Simulation summary

[r2SCAN meta-GGA] crystalline MoWC2 on amorphous Al2O3 with 4.5 O/nm² between them (remark: a learned potential made the glass; this method failed its lab check): eWF = 4.404 eV
[r2SCAN meta-GGA] crystalline Nb3Ru/a-ZrO2 stack, with 4.5 O/nm² at the interface (remark: a learned potential made the glass; this method failed its lab check): eWF = 4.018 eV